Calculated properties

bixbyite In2O3 [No. 206], point defect V(O), charge +1, spin 1/2, about C1 symmetry, nucleus: In with 5 O at 2.07 to 2.20 Å, 3.56 Å from the atom with the most spin / DD-PBE0 on HSE06 geometries (remark: probably depends on the cell's size) / NQCC of ¹¹⁵In: -106 MHz / spin density integrated over the atom's Voronoi cell: 0.059 electrons